Computed values

Ag3 Ba1 Sn1 (space group I4mm, tetragonal) / DFT (r2SCAN) / lattice constant a: 5.017 Å / lattice constant c: 10.38 Å / density: 7.366 g/cm³ / mean distance to the nearest neighbour: 2.921 Å / shortest distance between two atoms: 2.754 Å